Simulation summary

According to r²SCAN, Mo2NiPt (Pmm2) (at 4 GPa) has a N(E) within ~0.2 eV of E_F of 0.755 states/eV per atom and a ⟨v_F⟩ of 3.516 10⁵ m/s.
According to LDA, D019 Co3Mo (P63/mmc) has a N(E) within ~0.2 eV of E_F of 1.027 states/eV per atom, a spin polarisation in the vicinity of the Fermi level of 0.71 % and a max. atomic spin moment m_s of 0.113 μB.
According to GGA-PBEsol, Co4Ni3Pd3 (P3m1) (+1% uniaxial strain along [11-20]) has a N(E) within ~0.2 eV of E_F of 1.151 states/eV per atom, a spin polarisation in the vicinity of the Fermi level of -68.05 %, a max. atomic spin moment m_s of 1.887 μB, an E(ε) − E(0) of 0.959 meV per atom and a uniaxial stress (tension positive) of 2.405 GPa.
At the BLYP level, Al2Co2CuHfIr2 (P-4m2) (-3% biaxial strain in the (001) plane) shows a N(E) within ~0.2 eV of E_F of 0.478 states/eV per atom.
According to GGA-PBEsol, Pd6Si (P4/mmm) (at 4 GPa) has a N(E) within ~0.2 eV of E_F of 0.603 states/eV per atom.
At the GGA-PBEsol level, CCrFe2Sn (P4/mmm) (+1% biaxial strain in the (001) plane) shows a N(E) within ~0.2 eV of E_F of 0.830 states/eV per atom, a spin polarisation in the vicinity of the Fermi level of -14.58 %, a max. atomic spin moment m_s of 1.319 μB, an orbital magnetic moment of the most magnetic element of 0.021 μB, an E(ε) − E(0) of 1.764 meV per atom and an average in-plane stress (σ_xx + σ_yy)/2 (tensile > 0) of 2.899 GPa.
According to r2SCAN+rVV10, Co5Pd3 (R3m) (no spin) has a N(E) within ~0.2 eV of E_F of 2.305 states/eV per atom.
According to AM05, CSc2 (P-3m1) has a N(E) within ~0.2 eV of E_F of 0.911 states/eV per atom and a ⟨v_F⟩ of 2.086 10⁵ m/s.
According to OFR2, CoRuSi2Ti2 (R3m) has a N(E) within ~0.2 eV of E_F of 0.664 states/eV per atom.
At the HISS level, FeV6W (Amm2) (-0.5% biaxial strain in the (001) plane) shows a N(E) within ~0.2 eV of E_F of 0.628 states/eV per atom, an E(ε) − E(0) of 0.610 meV per atom and an average in-plane stress (σ_xx + σ_yy)/2 (tensile > 0) of -1.604 GPa.
According to GGA-PBEsol, Cd3MgS2Se2 (R-3m) has a N(E) within ~0.2 eV of E_F of 0.067 states/eV per atom.
According to HSEsol, MgNi2Ta (P4/mmm) has a N(E) within ~0.2 eV of E_F of 0.285 states/eV per atom and a ⟨v_F⟩ of 6.247 10⁵ m/s.